Simulation summary

compound & symmetry & system & functional & remark & result \\
\hline
CaMgZnWO6 & R3 & - & PET-OMAD-S (machine-learned potential) & - & C44 38.88 GPa; highest Γ-point phonon frequency of the simulation cell 774.3 cm^-1; CaZn2WO6–CaMg2WO6 mixing energy (R3 endmembers as reference) 9.764 meV per atom; Poisson's ratio ν_H in the Hill approximation 0.334; longitudinal wave velocity of the polycrystalline aggregate 5.895 km/s; transverse wave speed c_T in a polycrystalline solid 2.945 km/s \\
ceria (CeO2) & Fm-3m & +0.5% biaxial strain in the (111) plane & DFT-HSE06 & - & lowest q = 0 optical phonon frequency ν_opt (minus sign if imaginary) 265.1 cm^-1 \\
CaAlSnH & P3m1 & - & mTASK & - & calculated direct band gap 1.965 eV \\
B5PAs3Sb & R3m & - & DFT-HSE06 & - & calculated direct band gap 2.335 eV \\
BeZn4Se2Te3 & Cm & at 1 GPa & GW (G0W0@HSE06) & - & calculated E_gap 2.8 eV \\
NaLi3Zr2Se6 & C2 & - & DFT (LDA) & doubtful: it includes the strain energy of another functional's geometry & Na2ZrSe3–Li2ZrSe3 mixing energy (C2/m endmembers as reference) 8.516 meV per atom \\
VIr3 & Pmmn & - & DFT-HSE06 & - & calculated E_gap 0.0 eV \\
Pt6Ag2B & Fm-3m & - & DFT-PBEsol & - & compression modulus 231 GPa \\